First-principles data

crystal	case	theory	remark	result
(0001)-oriented wurtzite Al0.67Sc0.33N between short-circuited titanium-terminated TiN(111) electrodes	8 cation planes thick, ordered alloy with zigzag chains of the rarer cation, rock-salt TiN strained to fit the film, abrupt single-domain model, with Pt in place of the metal of the electrode's first plane at its top interface, polarized away from the top interface, planes counted from the interface that the polarization points away from	r²SCAN+rVV10	not checked against measurements; the electrode is strained by up to 5.6%; an electrode reconstructed	local cation–anion polar displacement normal to the interface at cation plane 7 0.50 angstrom; local cation–anion polar displacement normal to the interface at cation plane 8 0.53 angstrom
metal–ferroelectric–metal stack (P4mm PbTiO3 (001) film, IrO2 (110) electrodes with O termination, short-circuited)	11 cation planes thick, ending in PbO, rutile IrO2 strained to fit the film, single domain, planes counted from the interface that the polarization points away from	r²SCAN+rVV10	not checked against measurements; an electrode reconstructed; an interface reacted	local cation–anion polar displacement normal to the interface at cation plane 7 0.43 angstrom; local cation–anion polar displacement normal to the interface at cation plane 8 0.32 angstrom; local cation–anion polar displacement normal to the interface at cation plane 9 0.43 angstrom; local cation–anion polar displacement normal to the interface at cation plane 10 0.31 angstrom; local cation–anion polar displacement normal to the interface at cation plane 11 0.62 angstrom